Computed values

At the HSE06 hybrid DFT level, nitrogen-site sulfur neighboring aluminum-site titanium in wurtzite AlN (most stable configuration of each charge state) (remark: not checked against measurements) shows an ε(+1/0) − E_VBM at ΔV/V = -1.5% (hydrostatic) of 4.040 eV, an ε(+1/0) − E_VBM at ΔV/V = +1.5% (hydrostatic) of 3.984 eV, a CTL (+1/0) referenced to the valence band edge, -2% in-plane biaxial strain on (001) of 4.183 eV, a CTL (+1/0) referenced to the valence band edge, +2% in-plane biaxial strain on (001) of 3.813 eV, a thermodynamic transition level (+1/0) relative to the valence band maximum, uniaxial stress along [100] giving -1% strain, energetically preferred orientation of 4.060 eV and a thermodynamic transition level (+1/0) relative to the valence band maximum, uniaxial stress along [100] giving +1% strain, energetically preferred orientation of 3.986 eV.